HSE06 run on Rb6TeSe5 [P31m] finished: absorption edge at α = 10 μm⁻¹ = 4.010 eV, reflectance (589 nm) = 10.73 %, real refractive index (589 nm) = 1.974, extinction coefficient k at 589 nm = 0.005, real refractive index (193 nm) = 2.347, extinction coefficient k at 193 nm = 0.961
revTPSS run on ordered Sr0.5Ca0.5TiO3 [P4/mmm], (1+1) SL finished: absorption edge at α = 10 μm⁻¹ = 2.775 eV, reflectance (589 nm) = 21.78 %, real refractive index (589 nm) = 2.750, extinction coefficient k at 589 nm = 0.000, real refractive index (193 nm) = 2.031, extinction coefficient k at 193 nm = 0.906
r2SCAN run on LaLuK2F8 [P4/mmm], (1+1) SL finished: absorption edge at α = 10 μm⁻¹ = 8.034 eV, reflectance (589 nm) = 4.199 %, real refractive index (589 nm) = 1.516, extinction coefficient k at 589 nm = 0.000, real refractive index (193 nm) = 1.657, extinction coefficient k at 193 nm = 0.000
PBEsol run on AlGaTe3 [Imm2], (1+1) SL finished: absorption edge at α = 10 μm⁻¹ = 2.259 eV, reflectance (589 nm) = 31.61 %, real refractive index (589 nm) = 3.534, extinction coefficient k at 589 nm = 0.333, real refractive index (193 nm) = 1.339, extinction coefficient k at 193 nm = 2.279
DSH run on AlGaS2Te [Pmm2], (2+2) SL finished: absorption edge at α = 10 μm⁻¹ = 4.076 eV, reflectance (589 nm) = 16.91 %, real refractive index (589 nm) = 2.397, extinction coefficient k at 589 nm = 0.000, real refractive index (193 nm) = 2.956, extinction coefficient k at 193 nm = 1.534
r2SCAN+rVV10 run on Pb3SnSeSTe2 [Cm], 1 + 1 superlattice finished: absorption edge at α = 10 μm⁻¹ = 1.305 eV, reflectance (589 nm) = 55.54 %, real refractive index (589 nm) = 5.833, extinction coefficient k at 589 nm = 2.406, real refractive index (193 nm) = 1.005, extinction coefficient k at 193 nm = 1.685
HSE06 run on K6OSe2 [P-3m1] finished: absorption edge at α = 10 μm⁻¹ = 3.786 eV, reflectance (589 nm) = 10.05 %, real refractive index (589 nm) = 1.928, extinction coefficient k at 589 nm = 0.000, real refractive index (193 nm) = 2.098, extinction coefficient k at 193 nm = 1.583
GW (G0W0 from r2SCAN) run on SnGeSe4 [P2221], 4 + 4 superlattice finished: absorption edge at α = 10 μm⁻¹ = 3.033 eV, reflectance (589 nm) = 21.75 %, real refractive index (589 nm) = 2.748, extinction coefficient k at 589 nm = 0.000, real refractive index (193 nm) = 2.003, extinction coefficient k at 193 nm = 1.917
HSE06 run on CuBSeS [P-4], (2+2) SL finished: absorption edge at α = 10 μm⁻¹ = 3.920 eV, reflectance (589 nm) = 21.77 %, real refractive index (589 nm) = 2.749, extinction coefficient k at 589 nm = 0.000, real refractive index (193 nm) = 2.384, extinction coefficient k at 193 nm = 1.813
mBJ run on ordered YTa0.5Nb0.5O4 [I-4], (1+1) SL finished: absorption edge at α = 10 μm⁻¹ = 5.042 eV, reflectance (589 nm) = 12.10 %, real refractive index (589 nm) = 2.067, extinction coefficient k at 589 nm = 0.000, real refractive index (193 nm) = 2.586, extinction coefficient k at 193 nm = 0.683
PBEsol run on rock salt magnesium telluride finished: absorption edge at α = 10 μm⁻¹ = 2.485 eV, reflectance (589 nm) = 32.85 %, real refractive index (589 nm) = 3.685, extinction coefficient k at 589 nm = 0.003, real refractive index (193 nm) = 1.172
MGGAC run on KScO2 [P63/mmc] finished: absorption edge at α = 10 μm⁻¹ = 5.284 eV, reflectance (589 nm) = 9.649 %, real refractive index (589 nm) = 1.901, extinction coefficient k at 589 nm = 0.000, real refractive index (193 nm) = 1.996, extinction coefficient k at 193 nm = 0.709
vdW-DF2 run on NaScS2 [P3m1] finished: absorption edge at α = 10 μm⁻¹ = 2.438 eV, reflectance (589 nm) = 26.53 %, real refractive index (589 nm) = 3.124, extinction coefficient k at 589 nm = 0.003, real refractive index (193 nm) = 1.311, extinction coefficient k at 193 nm = 0.996
M06 run on BiSbNb2O8 [Cm], (1+1) SL finished: absorption edge at α = 10 μm⁻¹ = 4.748 eV, reflectance (589 nm) = 15.65 %, real refractive index (589 nm) = 2.309, extinction coefficient k at 589 nm = 0.000, real refractive index (193 nm) = 2.860, extinction coefficient k at 193 nm = 1.178
HSE06 run on ordered MgSn0.5Ge0.5O3 [C2/m], (1+1) SL finished: absorption edge at α = 10 μm⁻¹ = 5.542 eV, reflectance (589 nm) = 9.187 %, real refractive index (589 nm) = 1.870, extinction coefficient k at 589 nm = 0.000, real refractive index (193 nm) = 2.093, extinction coefficient k at 193 nm = 0.260
GW (G0W0 from r2SCAN) run on ordered La2Se1.5S1.5 [Pm], (1+1) SL finished: absorption edge at α = 10 μm⁻¹ = 3.156 eV, reflectance (589 nm) = 24.41 %, real refractive index (589 nm) = 2.953, extinction coefficient k at 589 nm = 0.028, real refractive index (193 nm) = 2.438, extinction coefficient k at 193 nm = 2.093
PBEsol run on aluminium arsenide (AlAs) [P42/mnm] finished: absorption edge at α = 10 μm⁻¹ = 2.578 eV, reflectance (589 nm) = 33.54 %, real refractive index (589 nm) = 3.750, extinction coefficient k at 589 nm = 0.092, real refractive index (193 nm) = 1.132, extinction coefficient k at 193 nm = 2.624; vs experimental value: AlAs (sphalerite, F-43m): refractive index = 3.2 (at 540 nm)
HSE06 run on cubic strontium titanium trioxide [Pm-3m] finished: absorption edge at α = 10 μm⁻¹ = 4.154 eV, real refractive index (589 nm) = 2.225, extinction coefficient k at 589 nm = 0.000, real refractive index (193 nm) = 2.168; vs experimental value: refractive index = 2.38 (cubic perovskite, at 633 nm, 298 K)
r2SCAN run on Be4CoAl [F-43m] finished: absorption edge at α = 10 μm⁻¹ = 0.948 eV, reflectance (589 nm) = 49.33 %, real refractive index (589 nm) = 4.306, extinction coefficient k at 589 nm = 2.417, real refractive index (193 nm) = 1.545, extinction coefficient k at 193 nm = 2.411
r2SCAN run on TiGeO4 [Cmmm], (1+1) SL finished: absorption edge at α = 10 μm⁻¹ = 3.620 eV, reflectance (589 nm) = 18.00 %, extinction coefficient k at 589 nm = 0.005, real refractive index (193 nm) = 2.357
WC run on potassium metatantalate (KTaO3) [Pm-3m] finished: absorption edge at α = 10 μm⁻¹ = 2.945 eV, reflectance (589 nm) = 17.32 %, real refractive index (589 nm) = 2.425, extinction coefficient k at 589 nm = 0.000, real refractive index (193 nm) = 0.850, extinction coefficient k at 193 nm = 1.290; vs experimental value: refractive index = 2.24 (cubic perovskite, single crystal, paraelectric phase)
SCAN run on ZrSnSi2O8 [I-4], (1+1) SL finished: absorption edge at α = 10 μm⁻¹ = 4.432 eV, reflectance (589 nm) = 11.87 %, real refractive index (589 nm) = 2.051, extinction coefficient k at 589 nm = 0.000, real refractive index (193 nm) = 2.303, extinction coefficient k at 193 nm = 0.502
HSE06 run on RbCN [R3m] finished: absorption edge at α = 10 μm⁻¹ = 7.629 eV, reflectance (589 nm) = 4.560 %, real refractive index (589 nm) = 1.543, extinction coefficient k at 589 nm = 0.000, real refractive index (193 nm) = 1.748, extinction coefficient k at 193 nm = 0.000
r2SCAN run on ordered Ga2Se2Te0.5S0.5 [Imm2], (1+1) SL finished: absorption edge at α = 10 μm⁻¹ = 3.029 eV, reflectance (589 nm) = 21.85 %, real refractive index (589 nm) = 2.756, extinction coefficient k at 589 nm = 0.003, real refractive index (193 nm) = 1.954, extinction coefficient k at 193 nm = 1.935